Simulation summary

Q: What does PBEsol on HSE06 geometries give for Ga-site Li (Li_{Ga}) in beta-Ga₂O₃ (charge 0, spin 1, on the Ga site with 4 O at a mean 1.84 Å, about C1 symmetry, nucleus: Ga with 6 O at 1.92 to 2.08 Å, 4.41 Å from the atom with the most spin) (remark: the isotropic part lacks core polarization)?
A: The ⁶⁹Ga isotropic hyperfine coupling is -28.1 MHz and the ⁶⁹Ga anisotropic hyperfine parameter b (A∥ = a + 2b) is 0.22 MHz.

Task: estimate the PBEsol on HSE06 geometries result for Ru on Ga's site in wurtzite GaN (P63mc) (charge +2, spin 1/2, about Cs symmetry, nucleus: Ga with 4 N at 1.92 to 2.03 Å, 3.2 Å from the atom with the most spin, mean of 2 alike) (remark: the isotropic part lacks core polarization).
Answer: ⁶⁹Ga isotropic hyperfine coupling 11.7 MHz and ⁶⁹Ga anisotropic hyperfine parameter b (A∥ = a + 2b) 2.32 MHz